Calculated properties

crystal, space group, theory, remark, total magnetic moment per atom [Bohr magnetons per atom]
Zr5Ir3H, "P63/mcm, hexagonal", r2SCAN, -, 0.00
Sb2S3 (antimony trisulfide), "R-3m, rhombohedral", r2SCAN+D4, -, 0.00
Zn2AlSbSe2, Pmn21, r2SCAN+rVV10, -, 0.00
K2GeTe3, C2/m, r2SCAN+rVV10, -, 0.00
Pb2SnCl6, "P21/c, monoclinic", r2SCAN+rVV10, -, 0.00
MgSb2I2, "R-3m, rhombohedral", r2SCAN+rVV10, -, 0.00
GaCl3 (gallium trichloride), "C2/m, monoclinic", rev-vdW-DF2, -, 0.00
KBa2AlTe4, I-42m, r2SCAN, -, 0.00
Ti2Te3Se3O16, "R-3, rhombohedral", HSE06, -, 0.00
Cs2Li2HfTe4, "C2/m, monoclinic", r2SCAN, -, 0.00
chalcopyrite silver gallium selenide, "I-42d, tetragonal", r2SCAN, -, 0.00
Li3ClF6, "Cmmm, orthorhombic", HSE06, -, 0.00
YNb3O6, "C2/m, monoclinic", r2SCAN, -, 0.00
ErNb4C5, P-1, r2SCAN, 4f moments left out, 0.00
Ge2TeCl2, "P-3m1, trigonal", r2SCAN+rVV10, -, 0.00
Zn2P2Se6 (zinc phosphorus triselenide), "C2/m, monoclinic", vdW-DF3-opt2, -, 0.00
CaInSbTe, "P3m1, trigonal", r2SCAN+rVV10, -, 0.00
BaSn2As2, R-3m, rev-vdW-DF2, -, 0.00
TaSbO4, "Cc, monoclinic", r2SCAN, -, 0.00
Na5LiB2P4, "P-1, triclinic", r2SCAN+rVV10, -, 0.00
CaGa2Ge2, "P-3m1, trigonal", r2SCAN, -, 0.00
LiBiO2, "C2/c, monoclinic", r2SCAN, -, 0.00
Be2PtSe3, "Cc, monoclinic", r2SCAN, -, 0.00
InSnI3, "R-3, rhombohedral", r2SCAN+rVV10, -, 0.00